First-principles data

Compound, Symmetry, System, Theory, Remark, Result
NaBiSeTe, R3m, "neutral Na vacancy, 28-atom cell, from the pure elements", MACE-MPA-0+D3(BJ) (machine-learned potential), -, formation energy 2.03 eV
Al2 As3 Ga1, P3m1, "(11-20) slab, 6.0 Å thick layer", r2SCAN, -, electron affinity 4.91 eV
ordered Si2.5Ge0.5C2, Cm, "V_C^{0} center (site 2 of 2), 30-atom supercell, elemental reference states", PET-OMat-S (machine-learned potential), -, formation energy 3.32 eV
GaAlP2, Pmn21, "(100) surface, 5.8 Å film", PBEsol, -, ionization energy 5.71 eV
Os2 Zr1, P63/mmc, "(10-10) slab, 4.5 Å thick layer", r2SCAN, -, density of states within about 0.2 eV of the Fermi level 1.123 states/eV per atom
Au1 Tl2, I4/mcm, "Pb_Tl center, doped with 6.25% lead", PBE, -, density of states within about 0.4 eV of the Fermi level 0.447 states/eV per atom
ordered W0.5Mo0.5Se2, P-6m2, "Ta_W center, substitution level 1/4", rev-vdW-DF2, "doubtful: the moment doesn't fit the electron count, so bands are partly filled on this k-mesh", net spin moment of the cell 0.558 μB; largest spin moment on one atom 0.087 μB
ScTaO4, I41md, "(110) surface, 4.8 Å film", PBE, doubtful: it includes the strain energy of another functional's geometry, surface energy 0.89 J/m²
Al2 As5 Ga2 In1, Cm, "V_As^{0} center (next to 1 Ga and 3 In), periodic cell with 30 atoms", PBEsol+D3(BJ), doubtful, net spin moment of the cell 0.099 μB; largest spin moment on one atom 0.021 μB
ReRu3, P63/mmc, -, r2SCAN, -, density of states within about 0.2 eV of the Fermi level 0.668 states/eV per atom
C2 Cd1 Ga1 Sc1, P-4m2, -, PBE, -, lattice constant a 3.763 Å; lattice constant c 5.606 Å; density 5.252 g/cm³; mean distance to the nearest neighbour 2.346 Å; mean distance from Ga to its 8 nearest neighbours 2.505 Å
Cl1 F1 Pb1, Pmmn, "Se_F center, 1-in-8 doping, with -2% equibiaxial strain parallel to (100)", PBE, -, net spin moment of the cell 0.932 μB; largest spin moment on one atom 0.424 μB
Ag2 F3 N3 Nb2, C2, -, PBEsol, -, density 6.524 g/cm³; mean distance to the nearest neighbour 2.031 Å; lattice constant a 9.752 Å; lattice constant b 5.531 Å; lattice constant c 5.855 Å; β of the conventional cell 126.2 °
Pd2 Pt2 S1 Se6 Te1, P1, -, rev-vdW-DF2, -, formation energy -0.24 eV per atom
ordered AlTe0.5Se0.5, R3m, "Te_Se^{0} center, periodic cell with 28 atoms", PBE+D3(BJ), -, mean outward shift of the defect site's first shell of neighbours 0.124 Å; largest shift of a host atom 0.136 Å
HfNiSi2, Pmn21, -, MACE-MPA-0 (machine-learned potential), -, volume 14.0 Å³ per atom